{"formula": "AlN (aluminum nitride)", "sg": "P63mc, No. 186", "case": "ordered alloy formed by replacing 1 out of every 8 Al atoms with Fe, wurtzite phase, neutral Al7FeN8 cell with P3m1 symmetry, under uniaxial tensile stress in the [0001] direction", "xc": "r²SCAN", "volumetric strain at a tensile strain of 1% [%]": 0.6, "volumetric strain at a tensile strain of 2.5% [%]": 1.5, "volumetric strain at a tensile strain of 5% [%]": 3.1, "volumetric strain at a tensile strain of 7.5% [%]": 4.9, "volumetric strain at a tensile strain of 10% [%]": 6.9, "volumetric strain at a tensile strain of 12.5% [%]": 9.0}
{"formula": "GaN (gallium(III) nitride)", "sg": "P63mc, No. 186", "case": "wurtzite-type, uniaxial tensile stress ∥ [2-1-10] added to a fixed isotropic tension of 2 GPa, cell otherwise relaxed, stress and strain taken from the prestressed state", "xc": "r²SCAN", "volumetric strain at a tensile strain of 30% [%]": 7.4}
{"formula": "Si (silicon)", "sg": "Fd-3m, No. 227", "case": "(111)[11-2] shear with a fixed superimposed hydrostatic pressure of 4 GPa, other stresses relaxed to their hydrostatic values, stress and strain in excess of the hydrostatic preload", "xc": "r²SCAN", "relative volume change at 21% shear strain [%]": -1.6, "relative volume change at 24.5% shear strain [%]": -2.3, "relative volume change at 28% shear strain [%]": -3.1, "relative volume change at 31.5% shear strain [%]": -4.0, "relative volume change at 35% shear strain [%]": -5.0, "relative volume change at 38.5% shear strain [%]": -6.0}
{"formula": "GaAs (gallium(III) arsenide)", "sg": "F-43m, No. 216", "case": "ordered alloy formed by replacing 1 out of every 8 Ga atoms with C, F-43m Ga7CAs8 cell, zero net charge, (111)[11-2] shear deformation with all other strains free to relax", "xc": "r²SCAN", "relative volume change at 21% shear strain [%]": -1.3, "relative volume change at 24.5% shear strain [%]": -1.9, "relative volume change at 28% shear strain [%]": -2.6, "relative volume change at 31.5% shear strain [%]": -3.4, "relative volume change at 35% shear strain [%]": -4.4}
{"formula": "Si3N4 (silicon nitride)", "sg": "P63/m, No. 176", "case": "β-Si3N4 type, [2-1-13] tension, other stress components relaxed", "xc": "r²SCAN", "volumetric strain at a tensile strain of 1% [%]": 0.4, "volumetric strain at a tensile strain of 2.5% [%]": 1.0, "volumetric strain at a tensile strain of 5% [%]": 2.0, "volumetric strain at a tensile strain of 7.5% [%]": 3.0, "volumetric strain at a tensile strain of 10% [%]": 3.9, "volumetric strain at a tensile strain of 12.5% [%]": 4.6}
{"formula": "W (tungsten)", "sg": "Im-3m, No. 229", "case": "strained along the (111) plane normal, no lateral cell relaxation", "xc": "r²SCAN", "volumetric strain at a tensile strain of 36% [%]": 36.0, "volumetric strain at a tensile strain of 39% [%]": 39.0}
{"formula": "La2O3 (lanthanum(III) oxide)", "sg": "P-3m1, No. 164", "case": "A-type structure, in shear on (10-11) along [-12-10], other stresses relaxed", "xc": "r²SCAN", "remark": "the indices depend on the axes' setting, which may be turned 180° about c from the usual one", "relative volume change at 1.4% shear strain [%]": 0.0, "relative volume change at 3.5% shear strain [%]": 0.1, "relative volume change at 7% shear strain [%]": 0.5, "relative volume change at 10.5% shear strain [%]": 1.0, "relative volume change at 14% shear strain [%]": 1.8, "relative volume change at 17.5% shear strain [%]": 2.7}
{"formula": "MoSi2 (molybdenum disilicide)", "sg": "I4/mmm, No. 139", "case": "C11b crystal, stretched in the [100] direction, cell otherwise free to relax", "xc": "r²SCAN", "remark": "past the first instability in r2SCAN", "volumetric strain at a tensile strain of 15% [%]": 9.7, "volumetric strain at a tensile strain of 16.4% [%]": 10.3, "volumetric strain at a tensile strain of 17.5% [%]": 10.3, "volumetric strain at a tensile strain of 18.1% [%]": 10.4, "volumetric strain at a tensile strain of 18.8% [%]": 10.0, "volumetric strain at a tensile strain of 20% [%]": 9.3}
{"formula": "SiC (silicon carbide)", "sg": "P63mc, No. 186", "case": "4H phase, sheared along [-1-123] on (11-22), remaining stresses zero", "xc": "r²SCAN", "relative volume change at 1.4% shear strain [%]": 0.0, "relative volume change at 3.5% shear strain [%]": 0.0, "relative volume change at 7% shear strain [%]": 0.0, "relative volume change at 10.5% shear strain [%]": 0.0, "relative volume change at 14% shear strain [%]": -0.1, "relative volume change at 17.5% shear strain [%]": -0.3}
{"formula": "InP (indium(III) phosphide)", "sg": "F-43m, No. 216", "case": "constant hydrostatic P = −2 GPa, (111)[11-2] shear, other σij relaxed, stress and strain referenced to the state under P alone", "xc": "r²SCAN", "relative volume change at 42% shear strain [%]": -5.9, "relative volume change at 45.5% shear strain [%]": -7.0, "relative volume change at 49% shear strain [%]": -8.4}
{"formula": "WSi2 (tungsten disilicide)", "sg": "I4/mmm, No. 139", "case": "C11b crystal, stretched in the [110] direction, cell otherwise free to relax", "xc": "r²SCAN", "remark": "past the first instability in r2SCAN", "volumetric strain at a tensile strain of 12.5% [%]": 9.9, "volumetric strain at a tensile strain of 15% [%]": 12.0, "volumetric strain at a tensile strain of 17.5% [%]": 14.1, "volumetric strain at a tensile strain of 20% [%]": 16.2, "volumetric strain at a tensile strain of 22.5% [%]": 18.3, "volumetric strain at a tensile strain of 25% [%]": 20.5}
{"formula": "TaN", "sg": "P-6m2", "case": "WC-type structure, in tension along [10-10], other stresses relaxed", "xc": "r²SCAN", "volumetric strain at a tensile strain of 1% [%]": 0.6, "volumetric strain at a tensile strain of 2.5% [%]": 1.5, "volumetric strain at a tensile strain of 5% [%]": 3.2, "volumetric strain at a tensile strain of 7.5% [%]": 4.9, "volumetric strain at a tensile strain of 10% [%]": 6.8, "volumetric strain at a tensile strain of 12.5% [%]": 8.6}